Pca2₁ Hf0.5Zr0.5O2 with 3.12% Sr on cation sites, compensated by vacancies on 1.56% of O sites, (111) layer under equibiaxial strain of +1%, one Zr16Hf15SrO63 special quasi-random cell, domain-wall-free switching with interchange of spacer and polar sublayers by r2SCAN+rVV10 (remark: this method missed its lab check; real films switch at far lower fields) => intrinsic coercive field from the maximum slope of the switching path, forward 10.6 MV/cm, intrinsic switching field from the maximum slope of the energy path, backward 10.3 MV/cm
layered hexagonal AlN co-doped with 8.33 cat% Be and 8.33 cat% Ti, held flat, fully relaxed Al40Be4Ti4N48 supercell, one special quasi-random structure by r2SCAN (remark: not checked against measurements) => energy referenced to the wurtzite polymorph 168.9 meV per formula unit
amorphous multicomponent oxide with In, Ga and Zn cations in a mole ratio of 2:3:1, O atom (neighbours Zn at 1.98 Å (which has 4 O), In at 2.08 Å (4 O), Ga at 2.20 Å (4 O), In at 2.39 Å (6 O); 1.7 Å from the defect) at an O vacancy with one H 4.0 Å away (charge 0; as H on metal; the missing O was bonded to 2 In and 2 Ga; the metals nearest to the vacant site are In at 1.7 Å, Zn at 1.8 Å, Ga at 2.2 Å, Ga at 3.2 Å and Ga at 3.6 Å) by LAK on r2SCAN geometries (remark: not checked against measurements; a learned potential made the glass; it may ionize in a larger cell; this form is never the stable one in HSE06) => ¹⁷O Fermi contact term -55.4 MHz, principal ¹⁷O hyperfine coupling constant of smallest magnitude -38.6 MHz, intermediate-magnitude principal value of the ¹⁷O hyperfine tensor -39.0 MHz, largest-magnitude principal component of the oxygen-17 hyperfine interaction -88.7 MHz
amorphous gallium zinc oxide with an atomic Ga:Zn ratio of 1:1, O atom (neighbours Ga at 1.92 Å (which has 4 O), Ga at 1.92 Å (4 O), Zn at 2.04 Å (5 O), Zn at 2.08 Å (4 O)), pristine structure from quench run 3 by r2SCAN (remark: not checked against measurements; a learned potential made the glass) => initial-state O 1s core-level shift (CLS) from the mean O binding energy in the defect-free film 0.51 eV